Calculated properties

compound  space group  case  lab value  theory  remark  result
TiAlPbLaO₆  P4₂/mmc  -3% biaxial strain in (001), no Poisson relaxation  -  HSE  -  calculated minimum direct band gap 3.452 eV
TlBiSe2  R-3m  -  a = 4.24, c = 22.33 Å (rhombohedral, hexagonal axes)  GGA-PBEsol  -  unit-cell parameter a 4.240 angstrom; c-axis length 22.18 angstrom; density 8.240 g/cc; mean distance to the closest neighbouring atom 3.011 angstrom; shortest Tl–neighbor distance in the first coordination shell 3.193 angstrom; longest Tl–neighbour distance in the first coordination sphere 3.193 angstrom
SnCu  R3̄m  -  -  GGA-PBE  -  electronic density of states near the Fermi level (within about 0.2 eV) 0.372 states/eV per atom; Fermi-surface average of v_F 11.90 10⁵ m/s
NbRuBa₂O₆  P4/mmm  -  -  MACE-MPA-0 (machine-learned potential)  -  bulk modulus B 155 GPa
Ga₄PAs₂Sb  P1  ordering with P1 symmetry, 80% of pairs unlike  -  GFN1-xTB (tight binding)  -  relative energy E_rel (reference: Cm ordering) -3.175 meV per atom
GaAlO3  Pm-3m  -  -  MACE-MPA-0 (machine-learned potential)  -  mean atomic volume 10.2 Å3/atom
ordered In₀.₅Ga₀.₅Se  -  two-dimensional (2D) nanosheet, uniaxial ε = -1% along the shortest lattice translation  -  GGA-PBEsol  -  mean distance to the closest neighbouring atom 2.549 angstrom; thickness between the outermost atoms 5.107 angstrom; shortest Ga–neighbor distance in the first coordination shell 2.492 angstrom; longest Ga–neighbour distance in the first coordination sphere 2.605 angstrom; resulting in-plane strain in the transverse direction 0.274 %
ordered CdS₀.₇₅Se₀.₂₅  P3m1  under an applied pressure of 4 GPa  -  GGA-PBE  doubtful  ε_s 9.4
GeSe  -  two-dimensional (2D) nanosheet, in-plane uniaxial ε = +1.6%, ⊥ shortest lattice translation, other dimensions kept constant  -  PET-OMAD-S (machine-learned potential)  -  strain energy per atom 1.536 meV per atom; uniaxial stress (tension positive) 0.534 N/m
ZrSSe  -  two-dimensional (2D) nanosheet  -  HSE06@PBE  doubtful  electron affinity (EA) 4.64 eV
ordered Ga₀.₅Al₁.₅O₃  Cm  +1.6% strain along the [001] axis, no transverse cell relaxation  -  GGA-PBE  -  electron band mass 0.35 m₀
Al₂YLaO₆  R32  -  -  PBE0@PBE  -  calculated energy gap 7.39 eV